Simulation summary

r2SCAN+rVV10//rev-vdW-DF2 run on elementary step CH₃CHC(O)CHCHCHCH* + O* → CH₂CHC(O)CHCHCHCH* + OH* on Ni(111) (remark: not checked against measurements; close to its periodic image, so may depend on the cell's size) finished: reaction energy for separately adsorbed reactants and products = -0.22 eV
CCSD(T)//ωB97X-D3(BJ) run on the gas-phase dissociative ionization e⁻ + SnMe2F → SnMe2⁺ + F + 2 e⁻ (remark: not checked against measurements) finished: thermodynamic threshold energy at 0 K = 11.78 eV
rev-vdW-DF2 run on loss of one N atom from adsorbed HCN to the Co/Si-terminated CoSi(100) surface, leaving CH* and N* (remark: this method missed its lab check) finished: activation energy (Ea) relative to the adsorbed reactant state = 1.28 eV, ETS relative to the gas-phase reactant = 0.02 eV
r2SCAN ΔSCF run on CuAu-I ordered InGaAs2 (P-4m2), As on Ga's site, In and Ga in alternate (001) planes (the real alloy is mostly random), charge 0, atom: Ga with 4 As at 2.44 to 2.48 Å, 4.3 Å from the defect (remark: such values missed their lab check, which had only other elements; one k-point can split like atoms by about 0.3 eV) finished: Ga 2p core-level binding energy shift from the defect-free crystal = -0.10 eV, Ga 2p BE shift due to initial-state effects, relative to the perfect lattice = -0.03 eV, final-state term of the Ga 2p CLS (referenced to the defect-free bulk) = -0.07 eV
r²SCAN run on an O vacancy with added NH near the interface of amorphous SiO2 on amorphous InGaZnO4 (model 2), 1.7 Å into the amorphous SiO2 from interface 1 (remark: one site in one model; shallow levels aren't counted) finished: most stable charge state over the full EF range of the a-InGaZnO₄ bandgap = 0.00 e
r2SCAN+rVV10//rev-vdW-DF2 run on N/RhAl(110) adlayer system with atomic N on the mixed Al/Rh termination, 1.01 nm² cell (remark: not checked against measurements) finished: adsorbate formation energy averaged over the layer, 1.0 nm⁻², with the chemical potential set by N₂(g) = -0.06 eV, adsorbate formation energy averaged over the layer, 4.0 nm⁻², with the chemical potential set by N₂(g) = -0.05 eV
HSE06+D3(BJ)//r2SCAN+rVV10 run on 4-atom rhodium cluster on the bare (0001) face of β-Si₃N₄, lowest form found, unreacted with the surface (remark: the same calculation in r2SCAN+rVV10 missed its lab check; the surface is metastable, as it has a lower form) finished: Eb/n relative to isolated adatoms (positive = attractive) = 0.11 eV, average binding energy per atom of the supported cluster, free-atom reference (positive = bound) = 4.72 eV, splitting energy into 2-atom + 2-atom adsorbed clusters = 0.13 eV
HSE06 (partly with r2SCAN force constants) + T-matrix and Boltzmann transport run on β-Ga2O3 (C2/m), Be on Ga's site, tetrahedral Ga site, charge -1, no free-carrier scattering, averaged over directions (remark: the same calculation in r2SCAN missed its lab check on dopants that give free carriers; the defect's scattering is probably a little low; the change in the bonds probably reaches beyond the atoms calculated) finished: defect concentration for a 10% reduction in lattice thermal conductivity at room temperature = 1.4e+20 cm^-3
r²SCAN run on disilicon dinitride oxide (Cmc2₁), (Hᵢ + O_N) complex, charge 0, C1 symmetry, local vibrational mode: the 2nd highest of 2, a bend or wag of H across its bond to Si, in a phonon gap (remark: its lab check passed, but had no case like this) finished: harmonic frequency = 829 cm^-1
LAK + a Boltzmann-Landauer line model run on a polycrystalline fluorite NiSi2 interconnect line with no liner, trench twice as deep as wide, 295 K, diffuse walls, grains as long as the conductor is wide (remark: not checked against measurements; some of the line model's inputs missed their lab checks; the grain boundaries' resistance may not be converged) finished: line resistance per unit length at 8 nm trench width = 6440 Ω/μm, line resistance per unit length at 10 nm trench width = 3430 Ω/μm, line resistance per unit length at 15 nm trench width = 1110 Ω/μm, line resistance per unit length at 20 nm trench width = 511 Ω/μm, line resistance per unit length at 50 nm trench width = 48.6 Ω/μm
CCSD(T)//ωB97X-D3(BJ) run on the gas-phase dissociative ionization e⁻ + SbH2(iPr) → SbH2⁺ + iPr + 2 e⁻ (remark: not checked against measurements) finished: thermodynamic threshold energy at 0 K = 10.73 eV
RPBE//rev-vdW-DF2 run on the reaction Ti(N(CH3)2)3(Cp)* → Ti(N(CH3)2)2(Cp)* + N(CH3)2* on Al-terminated Al3Ti(110) finished: ETS relative to the gas-phase reactant = 1.48 eV